Calculated properties

We ran B2GP-PLYP-D3(BJ)//ωB97X-D3(BJ) on the gas-phase dissociative electron attachment e⁻ + MoCl(NCMe)2 → Mo(NCMe)2 + Cl⁻ (NCMe: acetonitrile) (remark: not checked against measurements) and found that its thermochemical threshold energy at 0 K is 1.28 eV.
We ran CCSD(T)//ωB97X-D3(BJ) on the gas-phase dissociative electron attachment e⁻ + GeMe3(NCO) → GeMe2(NCO) + CH3⁻ (remark: not checked against measurements) and found that its thermochemical threshold energy at 0 K is 3.43 eV.
When the gas-phase dissociative electron attachment e⁻ + NbF4(OiPr) → NbF3(OiPr)⁻ + F is calculated with B2GP-PLYP-D3(BJ)//ωB97X-D3(BJ) (remark: not checked against measurements), the thermochemical threshold energy at 0 K is 4.30 eV.
We ran CCSD(T)//ωB97X-D3(BJ) on the gas-phase ion-pair formation e⁻ + OsOCl4 → OsCl4⁺ + O⁻ + e⁻ (remark: not checked against measurements; some of this molecule's thresholds have a large triples correction) and found that its thermochemical threshold energy at 0 K is 12.46 eV.
We ran PBE0-D3(BJ)//ωB97X-D3(BJ) on the gas-phase dissociative electron attachment e⁻ + Hf(NMe2)3(OSiH3) → Hf(NMe2)3 + SiH3O⁻ (remark: not checked against measurements) and found that its thermochemical threshold energy at 0 K is 2.92 eV.
When the gas-phase ion-pair formation e⁻ + PMe2(SiMe3) → PMe2⁻ + SiMe3⁺ + e⁻ is calculated with B2GP-PLYP-D3(BJ)//ωB97X-D3(BJ) (remark: not checked against measurements), the thermochemical threshold energy at 0 K is 8.69 eV.
When dissociative electron attachment to gas-phase TeH(NiPr2) yielding Te(NiPr2)⁻ + H is calculated with B2GP-PLYP-D3(BJ)//ωB97X-D3(BJ) (remark: not checked against measurements), the thermochemical threshold energy at 0 K is 0.89 eV.
When the gas-phase dissociative electron attachment e⁻ + TeCl(NHtBu) → TeCl⁻ + NHtBu is calculated with ωB97M-V//ωB97X-D3(BJ) (remark: not checked against measurements), the thermochemical threshold energy at 0 K is -0.08 eV.
We ran PBE0-D3(BJ)//ωB97X-D3(BJ) on the gas-phase ion-pair formation e⁻ + MoCl5(OSiMe3) → MoCl4(OSiMe3)⁺ + Cl⁻ + e⁻ (remark: not checked against measurements) and found that its thermochemical threshold energy at 0 K is 6.23 eV.
When the gas-phase dissociative electron attachment e⁻ + Cu(MeCp)2 → Cu(MeCp)⁻ + MeCp is calculated with PBE0-D3(BJ)//ωB97X-D3(BJ) (remark: not checked against measurements), the thermochemical threshold energy at 0 K is 1.33 eV.
When the gas-phase ion-pair formation e⁻ + AsH(NMe2) → AsH⁻ + NMe2⁺ (rearranged) + e⁻ is calculated with r2SCAN-D4//ωB97X-D3(BJ) (remark: not checked against measurements), the thermochemical threshold energy at 0 K is 7.16 eV.
When the dissociation of an isolated ZrCl4(NH3) molecule into ZrCl3(NH3) and Cl⁻ upon capture of a free electron is calculated with CCSD(T)//ωB97X-D3(BJ) (remark: not checked against measurements), the thermochemical threshold energy at 0 K is 1.27 eV.
When the gas-phase ion-pair formation e⁻ + InCl2(hfac) → InCl2⁺ + hfac⁻ + e⁻ (hfac: hexafluoroacetylacetonato) is calculated with B2GP-PLYP-D3(BJ)//ωB97X-D3(BJ) (remark: not checked against measurements), the thermochemical threshold energy at 0 K is 7.92 eV.
We ran CCSD(T)//ωB97X-D3(BJ) on the gas-phase ion-pair formation e⁻ + GaF3(OMe2) → GaF3⁻ + Me2O⁺ + e⁻ (remark: not checked against measurements) and found that its thermochemical threshold energy at 0 K is 9.51 eV.
When the gas-phase dissociative ionization e⁻ + Ni(Me-amd)2 → Ni(Me-amd)⁺ + Me-amd + 2 e⁻ (Me-amd: N,N'-dimethylacetamidinato) is calculated with PBE0-D3(BJ)//ωB97X-D3(BJ) (remark: not checked against measurements), the thermochemical threshold energy at 0 K is 9.79 eV.